TiSn3O8 (C222)
functional: PET-OMAD-S (machine-learned potential)
bulk modulus: 159 GPa

Ag₃SbTe₄ (I4̄2m)
functional: DFT (PBEsol)
bulk modulus: 47 GPa

Nb6VZn (I4/mmm)
functional: PET-OMat-S (machine-learned potential)
bulk modulus: 156 GPa

Cu₃YP (I4mm)
functional: PET-OMAD-S (machine-learned potential)
bulk modulus: 117 GPa

ZnMg₃N (Pm3̄m)
functional: DFT (PBEsol)
bulk modulus: 75 GPa

Nb8TaW3 (C2/m)
functional: r2SCAN meta-GGA
bulk modulus: 204 GPa

Ti2MnFePt4 (Cmmm)
functional: DFT (PBEsol)
bulk modulus: 222 GPa

Ru₂TaTi (Cmcm)
functional: PET-OMat-S (machine-learned potential)
bulk modulus: 226 GPa

CoGaF₆ (R3̄)
functional: MACE-MPA-0 (machine-learned potential)
bulk modulus: 43 GPa

AgSbSe (Pmn21)
functional: DFT (PBEsol)
bulk modulus: 66 GPa

B₄P₂AsSb (P3m1)
functional: DFT (PBEsol)
bulk modulus: 141 GPa

TiTaWPt (F-43m)
functional: HSE06 hybrid DFT
bulk modulus: 240 GPa

Na5H3F2 (C2/m)
functional: DFT (PBEsol)
bulk modulus: 32 GPa

Ca2Mg2Si3Ge3 (Pm)
functional: PET-OMAD-S (machine-learned potential)
bulk modulus: 48 GPa

Ba2Au2SnSbGe4 (Amm2)
functional: DFT (PBEsol)
bulk modulus: 65 GPa

CuV₅ (Cmmm)
functional: DFT (PBEsol)
bulk modulus: 192 GPa

Sc₂BiLaO₆ (R3)
functional: DFT (PBEsol)
bulk modulus: 126 GPa

Sr2SCl2 (P-3m1)
functional: rev-vdW-DF2
bulk modulus: 26 GPa

InAgC₄N₄ (P4̄3m)
functional: vdW-DF3-opt2
bulk modulus: 30 GPa

L12 PtCo₃
functional: HSE06 hybrid DFT
bulk modulus: 107 GPa

InAl3N2As2 (Cm)
functional: MACE-MPA-0 (machine-learned potential)
bulk modulus: 84 GPa

ordered Ta₀.₇₅Nb₀.₂₅AsSe (Pm)
functional: DFT (PBEsol)
bulk modulus: 127 GPa

ZnNi₃CuHf (R3m)
functional: PET-OMat-S (machine-learned potential)
bulk modulus: 157 GPa

Cu₉Pd₂Li (P3̄m1)
functional: r2SCAN meta-GGA
bulk modulus: 145 GPa